Simulation summary

HSE06 on r²SCAN geometries run on InGaZnO₄ in a low-density amorphous state at 4.75 g/cm³, O atom (bonded to 1 In, 2 Ga and 1 Zn at 1.83 to 2.35 Å), no defects, quench #7 (remark: such values missed their lab check; a learned potential made the glass) finished: ¹⁷O quadrupole coupling C_Q (eQV_zz/h) = -3.92 MHz